* AsNO (P32): DD-RSH-CAM theoretical minimum direct band gap 5.174 eV
* In2BiGaS6 (No. 8): r²SCAN+rVV10 (remark: doubtful: it includes the strain energy of another functional's geometry) formation energy referenced to the Cmc21 phases of BiInS3 and GaInS3 82.42 meV atom⁻¹
* Si5C (No. 119), +1.5% biaxial strain in the (001) plane: LDA near-Fermi-level density of states (DOS, window half-width ≈ 0.2 eV) 0.045 states/eV per atom
* Ga6InP7 (No. 160), -1% biaxial strain in the (0001) plane: PBEsol (remark: without LO-TO splitting) highest-frequency Γ mode without LO–TO splitting 390 1/cm
* PbCdP2 (No. 122): HISS theoretical band gap Eg 0.36 eV
* TiRu2Ta (No. 225): r2SCAN compression modulus 251 GPa
* NaRb5O2Te (No. 123): PBEsol (remark: doubtful) harmonic mean of the directional hole effective masses 2.243 m_e
* Zn3MgSe3Te (No. 25), on the lattice of CdZn3Se3Te: AM05+U theoretical minimum direct band gap 1.328 eV
* AlGa4Sb5 (No. 82): mTASK harmonic mean of the directional hole effective masses 0.113 m_e
* CrCu2S4 (No. 121): r²SCAN+rVV10 CBM effective mass 1.59 m_e
* Ga3PAs2 (No. 156), +1.5% uniaxial strain along [0001]: PBEsol V/N 22.0 Å^3/atom
* Na2YBiO4 (P2/m): HSE12 compression modulus 85 GPa
* Sr2STe (No. 166), on the lattice of Ba2STe: PBEsol+D3(BJ) theoretical band gap Eg 2.10 eV
* Mg3HgZn4Se8 (P3m1): r2SCAN ρ_calc 4.866 g/cc, mean NN distance 2.496 Å, cell parameter a 4.119 Å, lattice constant c 27.10 Å, mean bond length between the Se site and its 4 nearest neighbours 2.530 Å
* Cu3PSSe3 (Cm): HSE06 formation energy from the elements -0.30 eV per atom
* Mg2Ti2Pd (I4/mmm): PET-OMAD-S (machine-learned potential) (remark: without LO-TO splitting) highest-frequency Γ mode without LO–TO splitting 252 1/cm